Simulation summary

Crystal	Case	Functional	Remark	Result
bcc W(110) / Mo-terminated A15 Mo3Al(001) junction	bottom-to-top order, commensurate at 14:4 surface unit cells, ≤2.6% strain, close-packed directions aligned	r²SCAN + Landauer transport	this method missed its lab check on sharp joins of pure metals; an idealized interface; may not be converged	specific resistance 2.42 fΩ m²; mean electron reflection probability (incident from the lower W) 68.5 %; mean electron reflection probability (incident from the upper Mo3Al) 55.5 %; Landauer conductance per area 0.2565 ×10¹⁵ S/m²
hcp Ru(0001) / R-3m CaSi2(11-20) junction	bottom-up sequence, lattice matching 32:3 (surface cells), largest strain 1.1%, in-plane rotation of close-packed rows 16° per successive crystal	r²SCAN + Landauer transport	this method missed its lab check on sharp joins of pure metals; an idealized interface; sensitive to the cell, as the crystal has few channels; a lower structure may exist	specific resistance 4.66 fΩ m²; mean electron reflection probability (incident from the lower Ru) 92.1 %; mean electron reflection probability (incident from the upper CaSi2) 30.4 %; Landauer conductance per area 0.1316 ×10¹⁵ S/m²
hcp Ru(0001) / 7 atomic planes of N-terminated rock-salt TiN(111) / bcc Mo(110) junction	lowest layer named first, shared in-plane supercell holding 15:12:14 surface cells, peak strain 3.8%, angle between close-packed rows across the lower interface 19°, across the upper 0°	r²SCAN + Landauer transport	this method missed its lab check on sharp joins of pure metals; an idealized interface	specific resistance 2.67 fΩ m²; mean electron reflection probability (incident from the lower Ru) 82.4 %; mean electron reflection probability (incident from the upper Mo) 75.4 %; Landauer conductance per area 0.2955 ×10¹⁵ S/m²
bcc Mo(110) / 3.1 O atoms per nm² / hcp Ru(0001) junction	bottom-up sequence, lattice matching 14:15 (surface cells), largest strain 1.4%, in-plane rotation of close-packed rows 11° per successive crystal	LAK + Landauer transport	the same calculation in r2SCAN missed its lab check on sharp joins of pure metals; an idealized interface	specific resistance 1.04 fΩ m²; mean electron reflection probability (incident from the lower Mo) 50.5 %; mean electron reflection probability (incident from the upper Ru) 66.4 %; Landauer conductance per area 0.5635 ×10¹⁵ S/m²
the Σ57 (774)[1-10] symmetric tilt grain boundary in bcc Ta	-	r²SCAN + Landauer transport	this method missed its lab check; may not be converged	specific resistance 0.667 fΩ m²; mean electron reflection probability 53.3 %; Landauer conductance per area 0.7995 ×10¹⁵ S/m²
Σ17 (223)[1-10] symmetric tilt grain boundary in fluorite CoSi2	-	PBEsol + Landauer transport	the same calculation in r2SCAN missed its lab check on pure metals' clean boundaries; may include another fault beside the boundary; a lower structure may exist; may depend on the cell's size; the boundary is a wide layer	specific resistance 2.60 fΩ m²; mean electron reflection probability 68.2 %; Landauer conductance per area 0.2625 ×10¹⁵ S/m²
Os2Al3-type Ru2Al3(110) / 4 atomic planes of hcp Ru(0001) / Os2Al3-type Ru2Al3(110) junction	lowest layer named first, shared in-plane supercell holding 3:15:3 surface cells, peak strain 2.3%, angle between close-packed rows across the lower interface 25°, across the upper 25°	PBEsol + Landauer transport	the same calculation in r2SCAN missed its lab check on sharp joins of pure metals; an idealized interface	specific resistance 3.16 fΩ m²; mean electron reflection probability 62.2 %; Landauer conductance per area 0.1968 ×10¹⁵ S/m²
(415̄2) twinning boundary in Ru (hcp)	-	PBEsol + Landauer transport	the same calculation in r2SCAN missed its lab check	specific resistance 0.708 fΩ m²; mean electron reflection probability 51.6 %; Landauer conductance per area 0.7281 ×10¹⁵ S/m²
W (bcc)–ZrSi₂ (C49) heterojunction with (110)/(001) interface planes	bottom-up sequence, lattice matching 12:3 (surface cells), largest strain 2.2%, in-plane rotation of close-packed rows 17° per successive crystal	LAK + Landauer transport	the same calculation in r2SCAN missed its lab check on sharp joins of pure metals; an idealized interface; may not be converged	specific resistance 3.91 fΩ m²; mean electron reflection probability (incident from the lower W) 76.2 %; mean electron reflection probability (incident from the upper ZrSi2) 55.8 %; Landauer conductance per area 0.1687 ×10¹⁵ S/m²
the Σ41 (910)[001] symmetric tilt grain boundary in fcc Cu	-	r²SCAN + Landauer transport	this method missed its lab check	specific resistance 0.0720 fΩ m²; mean electron reflection probability 7.44 %; Landauer conductance per area 1.034 ×10¹⁵ S/m²
Σ11(332) [11̄0]-axis symmetric tilt boundary in face-centered cubic gold	-	r²SCAN + Landauer transport	this method missed its lab check	specific resistance 0.242 fΩ m²; mean electron reflection probability 17.2 %; Landauer conductance per area 0.7105 ×10¹⁵ S/m²
film of titanium-terminated, (111)-oriented rock-salt TiN, 7 atomic planes thick, between two (110) faces of C11b-phase WSi₂	lowest layer named first, shared in-plane supercell holding 3:7:3 surface cells, peak strain 1%, angle between close-packed rows across the lower interface 19°, across the upper 19°	LAK + Landauer transport	the same calculation in r2SCAN missed its lab check on sharp joins of pure metals; an idealized interface; sensitive to the cell, as the crystal has few channels	specific resistance 9.03 fΩ m²; mean electron reflection probability 54.4 %; Landauer conductance per area 0.06025 ×10¹⁵ S/m²
the Ir-rich antiphase boundary on (1 0 0) with displacement vector 1/2[1 -1 1] in CsCl-type IrAl	-	r²SCAN + Landauer transport	this method missed its lab check on pure metals' clean boundaries	specific resistance 13.5 fΩ m²; mean electron reflection probability 81.5 %; Landauer conductance per area 0.06032 ×10¹⁵ S/m²
hcp Ru(0001) / about 7 Å of melt-quenched TiO / hcp Ru(0001) junction	lowest-energy of 3 small samples, layers listed bottom to top, close-packed rows parallel	PBEsol + Landauer transport	the same calculation in r2SCAN missed its lab check on sharp joins of pure metals; a learned potential made the glass	specific resistance 7.47 fΩ m²; mean electron reflection probability 92.6 %; Landauer conductance per area 0.1240 ×10¹⁵ S/m²
Σ5 (001) twist grain boundary in L12 Al3Sc	-	PBEsol + Landauer transport	the same calculation in r2SCAN missed its lab check on pure metals' clean boundaries	specific resistance 1.74 fΩ m²; mean electron reflection probability 50.4 %; Landauer conductance per area 0.2886 ×10¹⁵ S/m²
the Σ27 (552)[1-10] symmetric tilt grain boundary in bcc W	-	r²SCAN + Landauer transport	this method missed its lab check	specific resistance 1.77 fΩ m²; mean electron reflection probability 59.4 %; Landauer conductance per area 0.3352 ×10¹⁵ S/m²
symmetric [001] tilt boundary Σ5(310) in fcc Ir	-	r²SCAN + Landauer transport	this method missed its lab check; may not be converged	specific resistance 0.792 fΩ m²; mean electron reflection probability 61.8 %; Landauer conductance per area 0.7800 ×10¹⁵ S/m²
the Σ11 (113)[1-10] symmetric tilt grain boundary in fcc Al	-	PBEsol + Landauer transport	the same calculation in r2SCAN missed its lab check	specific resistance 0.291 fΩ m²; mean electron reflection probability 30.6 %; Landauer conductance per area 1.052 ×10¹⁵ S/m²
C11b MoSi₂ (4̄ 7 1̄)/(1 6̄ 13) 67° asymmetric grain boundary	-	PBEsol + Landauer transport	the same calculation in r2SCAN missed its lab check on pure metals' clean boundaries; a form of nearly equal energy has another resistance; sensitive to the cell, as the crystal has few channels	specific resistance 47.0 fΩ m²; mean electron reflection probability (incident from the (-4 7 -1) grain) 85.0 %; mean electron reflection probability (incident from the (1 -6 13) grain) 87.9 %; Landauer conductance per area 0.01840 ×10¹⁵ S/m²
MnP-type PtSi(010)–Cl–MnP-type PtSi(010) junction with 7.5 Cl atoms per nm²	layers listed bottom to top, close-packed directions aligned	PBEsol with spin–orbit coupling + Landauer transport	the same calculation in r2SCAN missed its lab check on sharp joins of pure metals; an idealized interface; a lower structure may exist	specific resistance 11.1 fΩ m²; mean electron reflection probability 81.8 %; Landauer conductance per area 0.07355 ×10¹⁵ S/m²
Ni_Al at the asymmetric Σ75 (3 4̄ 0)/(2 1̄1 10) GB (θ = 52.2°) in CsCl-structured NiAl	antisite coverage 1.63 atoms/nm², most stable arrangement identified	r²SCAN + Landauer transport	this method missed its lab check on pure metals' clean boundaries; may depend on the cell's size; may not be converged	specific resistance 0.746 fΩ m²; mean electron reflection probability (incident from the (3 -4 0) grain) 43.2 %; mean electron reflection probability (incident from the (2 -11 10) grain) 43.7 %; Landauer conductance per area 0.5827 ×10¹⁵ S/m²
bcc Mo(110) / 9 atomic planes of O-terminated monoclinic MoO2(010) / bcc Mo(110) junction	lowest layer named first, shared in-plane supercell holding 12:3:12 surface cells, peak strain 2.8%, angle between close-packed rows across the lower interface 12°, across the upper 12°	r²SCAN + Landauer transport	this method missed its lab check on sharp joins of pure metals; an idealized interface; a layer is distorted or partly rebuilt; a lower structure may exist	specific resistance 4.79 fΩ m²; mean electron reflection probability 84.9 %; Landauer conductance per area 0.1771 ×10¹⁵ S/m²
Ti-terminated C49 TiSi2(010) / 3.2 O atoms per nm² / Si2-terminated C49 TiSi2(010) junction	layers listed bottom to top, close-packed directions aligned	LAK + Landauer transport	the same calculation in r2SCAN missed its lab check on sharp joins of pure metals; an idealized interface; may not be converged	specific resistance 11.7 fΩ m²; mean electron reflection probability 71.3 %; Landauer conductance per area 0.06090 ×10¹⁵ S/m²
Mo (bcc)–RhSi (B20) heterojunction with (110)/(001) interface planes	bottom-up sequence, lattice matching 6:2 (surface cells), largest strain 2.5%, in-plane rotation of close-packed rows 13° per successive crystal	r²SCAN + Landauer transport	this method missed its lab check on sharp joins of pure metals; an idealized interface; sensitive to the cell, as the crystal has few channels	specific resistance 17.3 fΩ m²; mean electron reflection probability (incident from the lower Mo) 96.2 %; mean electron reflection probability (incident from the upper RhSi) 54.5 %; Landauer conductance per area 0.04356 ×10¹⁵ S/m²